DFT results

* Rb2MgHfS4 (10-1) surface [P2/c, #13]: r2SCAN+rVV10 ionization potential (semilocal DFT) 4.63 eV, E_vac − E_CBM (semilocal DFT) 2.19 eV
* LiGaO2 (0001) surface [P-3m1, #164]: r2SCAN+rVV10 ionization potential (semilocal DFT) 6.22 eV, E_vac − E_CBM (semilocal DFT) 4.30 eV
* Mg3Te2Se (010) surface [Cc, #9], against: InP: r2SCAN+rVV10 ionization potential (semilocal DFT) 6.17 eV, E_vac − E_CBM (semilocal DFT) 3.23 eV
* CsYZnTe3 [Cmcm], (010) surface: r2SCAN+rVV10 ionization potential (semilocal DFT) 2.69 eV, E_vac − E_CBM (semilocal DFT) 1.08 eV
* Pb3Ti2W2O13 (010) surface [Fmm2, #42]: r2SCAN+rVV10 ionization potential (semilocal DFT) 8.28 eV, E_vac − E_CBM (semilocal DFT) 7.18 eV
* WZ AlAs (10-10) surface: r2SCAN ionization potential (semilocal DFT) 5.54 eV, E_vac − E_CBM (semilocal DFT) 3.42 eV [measured: AlAs (F-43m): ionisation energy 6 eV, electron affinity 3.5 eV (300 K)]
* Li6Nb5WOF35 (001) surface [P1, #1]: r2SCAN+rVV10 (remark: from the mean of two unlike faces) ionization potential (semilocal DFT) 10.08 eV, E_vac − E_CBM (semilocal DFT) 5.48 eV
* In3O2(OH)4F (001) surface [P21/m, #11]: r2SCAN+rVV10 ionization potential (semilocal DFT) 8.57 eV, E_vac − E_CBM (semilocal DFT) 5.54 eV